Within r2SCAN-L, Cd2Hg2SSe3 [Pm] is found to have a formation energy referenced to the Pm phases of Cd4SSe3 and Hg4SSe3 of 3.789 meV per atom.